DFT results

interstitial H near the interface of SiO2 on Si(001) (2.7 Å into the amorphous SiO2 from interface 1, bonded to 1 O at charge +1, bonded to 1 Si at charge -1) was studied in DFT-HSE06 (remark: one site in one model; this method missed its lab check), where its isotropic H-1 hyperfine coupling of the atom with the most spin (charge state 0) equals 1469.3 MHz. H_i near the a-Al$_2$O$_3$/bixbyite In$_2$O$_3$(001) interface (host a-Al$_2$O$_3$, depth from interface 1: 1.2 Å, bonded neighbors: 1 O at q = +1, 2 In at q = -1) was studied in DFT-HSE06 (remark: one site in one model; this method missed its lab check), where its isotropic H-1 hyperfine coupling of the atom with the most spin (charge state 0) equals 1035.3 MHz.